First-principles data

According to HSE06 on r2SCAN geometries, an O atom (neighbours Ga at 1.81 Å (which has 4 O), Ga at 1.83 Å (4 O); 2.63 Å from the defect) at an O vacancy holding one H (charge +1; as H on metal; the missing O was bonded to 1 In, 2 Ga and 1 Zn; nearest metals Ga at 1.7 Å, In at 2.5 Å, Ga at 2.6 Å, Zn at 2.7 Å and Ga at 3.4 Å) in low-density a-InGaZnO$_{4}$ (ρ = 5.53 g/cm³) (remark: such values missed their lab check; a learned potential made the glass; the sign means little, as η is near 1) has a ¹⁷O quadrupole coupling C_Q (eQV_zz/h) of 5.28 MHz and an electric-field-gradient (EFG) asymmetry η of 1.